ωB97X-D3(BJ) gives gaseous SiBr(NMe2)3⁻ (doublet, anion of: bromotris(dimethylamino)silane) (remark: the ion is at best metastable) a highest Hirshfeld fragment spin population among the dimethylamido ligands of 0.13. ωB97X-D3(BJ) predicts that gaseous Si(NMe2)2(OMe) (name: bis(dimethylamido)(methoxo)silicon) has a highest Hirshfeld fragment spin population among the dimethylamido ligands of 0.13 and a Hirshfeld spin population on the methoxy ligand of 0.10.